First-principles data

Compound & Symmetry & Case & Functional & Work function [eV] \\
\hline
Zr$_{2}$Ti$_{3}$Si$_{4}$(010) & P2$_{1}$/c, No. 14 & 10.2 Å thin film & TM & 3.3 \\